Calculations on Ge2BiSbS5 (R3m) with rVV10 (remark: without LO-TO splitting) yield a highest-frequency Γ mode without LO–TO splitting of 269 cm^-1. With r²SCAN, we obtain for Fe2Ni3Cu (P4/mmm) a magnetic moment of 1.3 Bohr magnetons per atom. With r²SCAN, we obtain for KRbBi2S4 (C2) a harmonic average of the effective mass of holes over crystal directions of 2.100 m₀. Calculations on Cs2SrMnI2Br4 (I4/mmm) with optB88-vdW+U+SOC yield a maximum spin magnetic moment on a single atom of 4.589 μB and a maximum magnitude of the site-projected orbital moment of 0.006 μB. With B1WC, we obtain for Ba3As2Bi (P-62m) a computed minimum direct energy gap of 1.163 eV. Calculations on Li3Lu3Zn2Ag (P-62m) with GGA-PBEsol yield a bulk modulus B of 51 GPa. With GGA-PBEsol, we obtain for NbNiCuAl (P-6m2) a ρ(300 K) of 55 μΩ-cm. With r²SCAN, we obtain for Ag2CdSiTe4 (I-42m) (remark: without LO-TO splitting) a highest-frequency Γ mode without LO–TO splitting of 346 cm^-1.